Simulation summary

crystal & space group & system & functional & surface energy per unit area [J m⁻²] \\
\hline
HfPt$_{2}$Au(110) slab & P4/mmm & 4.9 Å thin film & DFT-PBEsol & 1.46 \\